First-principles data

compound & space group & case & functional & result \\
\hline
SiGe & P-3m1 & - & PET-OMAD-S (machine-learned potential) & elastic stiffness constant C$_{44}$ 39.11 GPa \\
AlBN$_2$ & No. 160 & under biaxial strain of +1% in the (0001) plane & WC & hole eff. mass (directional harmonic avg.) 0.654 mₑ \\
Ta$_5$AlC$_6$ & No. 47 & - & PET-MAD-S 1.6 (machine-learned potential) & volume 11 A^3/atom \\
VAl$_2$Sn$_3$ & No. 20 & - & DFT (PBE) & unit cell dimension a 4.963 Å; b-axis length 12.60 Å; cell length c 8.458 Å \\
SiGe3 & C2/m & - & DFT-LDA & enthalpy of formation 0.0 eV atom⁻¹ \\
Sc$_2$Co$_3$Ga$_{10}$ & No. 127 & - & DFT (PBE) & net spin moment 0.0 μ_B/atom \\
SnC$_2$O$_6$ & No. 5 & - & DFT (PBEsol) & computed smallest valence-to-conduction band gap at the same k-point 3.237 eV \\
Cd6S2SeTe3 & Cm & -1% biaxial strain in the (001) plane & DFT-LDA & hole eff. mass (directional harmonic avg.) 0.151 mₑ; energy difference ΔE with respect to the unstrained lattice 1.333 meV per atom; average in-plane stress (tensile positive) -0.663 GPa \\